crystal; symmetry; case; functional; remark; result
CuSbN2; I-42d; -; DFT-LDA; -; volume 12.9 Å³ per atom
WMo7Ir5Pt3; Pm, No. 6; under uniaxial strain of +1% in the [001] direction; GGA-PBEsol; -; "longest distance from Mo to its first shell of neighbours 2.823 Å; mean transverse strain -0.256 %"
GeBi2Sb2Se7; P3m1; -1% biaxial strain in the (0001) plane; DFT-LDA; doubtful: the gap is so narrow that the bands may be crossed or inverted; calculated smallest direct gap 0.092 eV
Mn3Co3In2; P-4m2, No. 115; -; PET-OMat-S (machine-learned potential); -; bulk modulus 109 GPa
Y3CF5; P-62m, No. 189; -; AM05; doubtful; hole mass (harmonic mean over directions) 0.544 m_e
ordered In0.5Ga0.5S0.5Se0.5; -; 2D sheet; PBE+D4; -; mean in-plane Young's modulus of the sheet 61.38 N/m
RuNiGe2; P21, No. 4; under biaxial strain of +1% in the (010) plane; r²SCAN; doubtful: it includes the strain energy of another functional's geometry; energy relative to the unstrained cell 5.907 meV/atom
InSb3Se6; -; 2D sheet; HSE06@PBE; -; calculated band gap 1.01 eV
titanium disulfide; -; 2D sheet, in the unit cell of SnS2; HSE; -; electron affinity 5.41 eV
Pb3ZrTi2O9; P4mm, No. 99; under uniaxial strain of +0.5% in the [001] direction; DFT-LDA; -; mean electron effective mass 0.78 electron masses
TiCrB3; Cmcm, No. 63; -; GGA-PBEsol; -; "density of states within about 0.2 eV of the Fermi level 0.477 states/eV per atom; spin polarisation near the Fermi level 41.80 %; largest spin moment on one atom 1.078 μB"
TiCrO4; Pmn21; -; GGA-PBEsol; -; formation energy -2.48 eV per atom